Calculated properties

DD-PBE0 on HSE06 geometries run on hexagonal La2O3, defect pair of a nitrogen-for-oxygen substitution and a silicon-for-lanthanum substitution (NO–SiLa), q = +3, S = 1/2, 4-fold coordinated O site with a mean La–O distance of 2.39 Å, approximate C1 symmetry finished: total net spin on lanthanum atoms = 0.01 electrons, total net spin on nitrogen atoms = 0.64 electrons, total net spin on oxygen atoms = 0.34 electrons, total net spin on silicon atoms = 0.01 electrons
r²SCAN on HSE06 geometries run on zircon (ZrSiO4), defect pair of a lanthanum-for-zirconium substitution and an oxygen-site vacancy (LaZr–VO), net charge 0, electron spin 1/2, roughly Cs local symmetry (remark: this charge is never the stable one) finished: total net spin on lanthanum atoms = 0.07 electrons, total net spin on oxygen atoms = 0.31 electrons, total net spin on silicon atoms = 0.55 electrons, total net spin on zirconium atoms = 0.07 electrons